a tetragonal Pd8Al(001) slab (#139) (7.7 Å film) was studied in MEAM (force field), where its E_surf equals 1.75 J/m2.
an orthorhombic HfTiSi(010) slab (#62) (3.6 Å film) was studied in HSE06 (remark: doubtful: it includes the strain energy of another functional's geometry), where its E_surf equals 2.36 J/m2.
a tetragonal Ti6C2O(001) slab (#136) (13.7 Å film) was studied in rMS-RPBEl (remark: doubtful: it includes the strain energy of another functional's geometry), where its E_surf equals 3.11 J/m2.
Within PET-OMat-S (machine-learned potential), an orthorhombic Rh2ZnB(110) slab (#63) (8.4 Å film) is found to have an E_surf of 1.81 J/m2.
a monoclinic Cs2MoO2S2(001) slab (#15) (8.7 Å film) was studied in PBEsol, where its E_surf equals 0.12 J/m2.
a rhombohedral BaSrIrGa(11-20) slab (#160) (6.5 Å film) was studied in PBEsol, where its E_surf equals 0.70 J/m2.
The (010) surface of Mg2CdZnO4 (Cm) (5.0 Å film) was studied in MACE-MPA-0 (machine-learned potential), where its E_surf equals 1.03 J/m2.
Within rev-vdW-DF2, an orthorhombic BaMgS2(001) slab (#62) (13.8 Å film) (remark: doubtful: it includes the strain energy of another functional's geometry) is found to have an E_surf of 0.72 J/m2.